{"compound": "amorphous In-Ga-Zn-O (In:Ga:Zn = 1:1:4)", "system": "H atom (of a hydroxyl; nearest O at 0.984 and 1.85 Å; its O has Zn at 2.02 Å (which has 4 O), Zn at 2.14 Å (3 O), In at 2.16 Å (5 O)) at interstitial H (charge -1; as a hydroxyl; nearest metals Ga at 2.5 Å, Zn at 2.6 Å, Zn at 2.6 Å, In at 2.6 Å and Zn at 2.7 Å)", "method": "HSE06 on r2SCAN geometries", "remark": "such values missed their lab check, which had only other elements; a learned potential made the glass; it may ionize in a larger cell; metals trap two of the electrons, and in HSE06 such forms are almost never as stable as charge +1", "C_Q(²H) [MHz]": 0.235, "quadrupolar asymmetry parameter η_Q": 0.03}
{"compound": "low-density non-crystalline InGaZnO4 (mass density 4.75 g/cm³)", "system": "H atom (of a hydroxyl; nearest O at 0.965 and 2.81 Å; its O has Zn at 1.90 Å (which has 4 O), In at 2.42 Å (5 O)) at interstitial H (charge -1; as a hydroxyl; nearest metals Zn at 2.5 Å, In at 2.9 Å, Ga at 3.3 Å, Ga at 3.4 Å and Zn at 3.6 Å)", "method": "HSE06 on r2SCAN geometries", "remark": "such values missed their lab check, which had only other elements; a learned potential made the glass; it may ionize in a larger cell; metals trap two of the electrons, and in HSE06 such forms are almost never as stable as charge +1", "C_Q(²H) [MHz]": 0.311, "quadrupolar asymmetry parameter η_Q": 0.04}
{"compound": "amorphous In-Ga-Zn oxide (In:Ga:Zn = 5:1:3)", "system": "H atom (of a hydroxyl; nearest O at 1.002 and 1.69 Å; its O has In at 2.09 Å (which has 6 O), In at 2.15 Å (6 O)) at interstitial H (charge +1; as a hydroxyl; nearest metals In at 2.5 Å, In at 2.5 Å, In at 3.0 Å, In at 3.0 Å and In at 3.0 Å)", "method": "HSE06 on r2SCAN geometries", "remark": "such values missed their lab check, which had only other elements; a learned potential made the glass", "C_Q(²H) [MHz]": 0.190, "quadrupolar asymmetry parameter η_Q": 0.12}
{"compound": "amorphous In-Ga-Zn-O (In:Ga:Zn = 1:2:1)", "system": "H atom (of a hydroxyl; nearest O at 0.977 and 2.11 Å; its O has Ga at 1.87 Å (which has 4 O), In at 2.21 Å (6 O), Zn at 2.30 Å (5 O)) at interstitial H (charge +1; as a hydroxyl; nearest metals Ga at 2.4 Å, Zn at 2.7 Å, In at 2.7 Å, Ga at 2.8 Å and In at 3.0 Å)", "method": "LAK on r2SCAN geometries", "remark": "such values missed their lab check, which had only other elements; a learned potential made the glass", "C_Q(²H) [MHz]": 0.261, "quadrupolar asymmetry parameter η_Q": 0.06}